Computed values

MN15-L gives the Cd_Ag defect in NaAgC₂N₂ (R-3m, no. 166) (1 of 4 replaced) (remark: doubtful) a total spin moment per cell of 1 μB.
r2SCAN+SOC predicts that the neutral Vac_V defect in Ta₃VN₄ (P-6m2, no. 187) (calculated in a cell of 32 atoms) (remark: doubtful: the moment doesn't fit the electron count, so bands are partly filled on this k-mesh) has a total spin moment per cell of 1.635 μB, a maximum local spin moment of 0.635 μB and a magnitude of the largest atomic orbital magnetic moment of 0.036 μB.
rVV10 predicts that the As_Te defect (site 6 of 7) in W₄STe₇ (Pm, no. 6) (1 of 14 replaced) (remark: doubtful: the moment doesn't fit the electron count, so bands are partly filled on this k-mesh) has a total spin moment per cell of 0.631 μB and a maximum local spin moment of 0.104 μB.
DFT-r2SCAN predicts that the Te_Cl defect in LuWO₄Cl (P-1, no. 2) (1 of 4 replaced) has a total spin moment per cell of 0.999 μB and a maximum local spin moment of 0.473 μB.
DFT (LDA) predicts that the Ti_In defect in ZB indium monoarsenide (1 of 16 replaced) has a total spin moment per cell of 0.926 μB and a maximum local spin moment of 0.907 μB.
r2SCAN+D3(BJ) gives the Al_Ge defect in Ga₂Ge₂O₇ (C2/m, no. 12) (1 of 6 replaced) (remark: doubtful: the cell isn't fully relaxed) a total spin moment per cell of 1 μB and a maximum local spin moment of 0.599 μB.
DFT-HSE06 predicts that Fe substituting for Ni in GdNi2O4 (I41/a) (1 in 8) has a total spin moment per cell of 34 μB and a maximum local spin moment of 6.943 μB.
r2SCAN+rVV10 gives the Mn_Ti defect in LiNbO3-type magnesium titanium trioxide (R3c, no. 161) (25% Mn doping) a total spin moment per cell of 3 μB and a maximum local spin moment of 2.568 μB.
DFT-PBEsol gives a neutral Ga vacancy in CuGaCl2I2 (P1) (36-atom cell) a total spin moment per cell of 1 μB and a maximum local spin moment of 0.236 μB.
SCAN+rVV10 gives the neutral Bᵢ defect in HfCrFeAl (F-43m, no. 216) (calculated in a cell of 32 atoms) (remark: doubtful) a total spin moment per cell of 25 μB and a maximum local spin moment of 3.459 μB.
DFT-r2SCAN gives the neutral Fᵢ defect in SrRuCoO₆ (P312, no. 149) (calculated in a cell of 27 atoms) (remark: doubtful) a total spin moment per cell of 2 μB and a maximum local spin moment of 1.088 μB.
r2SCAN+rVV10 gives the P_Se defect (site 1 of 6) in Cd₄GeSe₆ (Cc, no. 9) (1 of 24 replaced) a total spin moment per cell of 1 μB and a maximum local spin moment of 0.407 μB.